Computed values

We ran r2SCAN+rVV10 with HSE06 band edges on P-6m2 NbN(10-10) on Pbam Ca2SnO4(111) (remark: this method failed a lab check: a barrier's change between two metals on one substrate) and found that its n-type barrier height is 1.16 eV and its p-type barrier height is 3.31 eV.
We ran r2SCAN with hybrid band edges on amorphous Ti₀.₆La₀.₄O₁.₈ in contact with GaN (remark: a learned potential made the glass; this method failed a lab check: barrier for electrons) and found that its electron injection barrier is 1.083 eV.
We ran r2SCAN with HSE06 band edges on CaAl₂ deposited on AlN(0001̄) (remark: this method failed its lab check) and found that its n-type barrier height is 1.47 eV and its p-type barrier height is 4.14 eV.
When amorphous Nb₀.₈Ta₀.₂O₂.₅ in contact with GaN is calculated with r2SCAN with hybrid band edges (remark: a learned potential made the glass; this method failed a lab check: barrier for electrons), the electron injection barrier is 0.797 eV.
When La₂Ni₃ deposited on InAlP₂(110) is calculated with r2SCAN with HSE06 band edges (remark: this method failed its lab check), the n-type barrier height is 0.78 eV and the p-type barrier height is 1.45 eV.
When V₂C deposited on AlN(0001̄) is calculated with r2SCAN with HSE06 band edges (remark: this method failed its lab check), the n-type barrier height is 2.27 eV and the p-type barrier height is 3.34 eV.
We ran r2SCAN+rVV10 with HSE06 band edges on Os(0001) bonded to La₂O₃(0001) and found that its n-type barrier height is 2.51 eV.
We ran r2SCAN+rVV10 with HSE06 band edges on Sb(0001) bonded to Y₂Si₂O₇(111) and found that its n-type barrier height is 3.40 eV.
When amorphous Zn0.7Ti0.3O1.3 on 4H-SiC is calculated with r2SCAN with hybrid band edges (remark: a learned potential made the glass; this method failed a lab check: barrier for electrons), the electron injection barrier is -0.556 eV.
We ran r2SCAN+rVV10 with HSE06 band edges on the tetragonal YSi₂(101)/hexagonal BaAgSb(101̄2) interface (remark: this method failed a lab check: a barrier's change between two metals on one substrate) and found that its n-type barrier height is 0.36 eV and its p-type barrier height is 0.00 eV.
We ran r2SCAN with HSE06 band edges on CoSi₂ deposited on diamond(001) (remark: this method failed its lab check) and found that its n-type barrier height is 4.52 eV and its p-type barrier height is 0.78 eV.
When YH₂ deposited on GaN(0001̄) is calculated with r2SCAN with HSE06 band edges (remark: this method failed its lab check), the n-type barrier height is 1.07 eV and the p-type barrier height is 2.08 eV.
When amorphous Al₀.₇Mg₀.₃O₁.₃₅ in contact with GaAs is calculated with r2SCAN with hybrid band edges (remark: a learned potential made the glass; this method failed its lab check), the electron injection barrier is 2.121 eV and the hole injection barrier is 3.603 eV.
We ran r2SCAN+rVV10 with HSE06 band edges on Os(0001) bonded to YVO₄(110) and found that its n-type barrier height is 0.64 eV.
We ran r2SCAN+rVV10 with HSE06 band edges on Ag(111) bonded to BaWO₄(001) and found that its n-type barrier height is 2.13 eV.
We ran r2SCAN+rVV10 with HSE06 band edges on I4/mmm In(101) on Pnma SrZnO2(001) (remark: this method failed a lab check: a barrier's change between two metals on one substrate) and found that its n-type barrier height is 0.45 eV and its p-type barrier height is 3.41 eV.